Simulation summary

B2 GaRu, +1.5% (001) biaxial strain, out-of-plane dimension fixed by GW (G0W0@PBEsol) → density of states within about 0.2 eV of the Fermi level 0.898 states/eV per atom, mean Fermi velocity 5.021 10⁵ m/s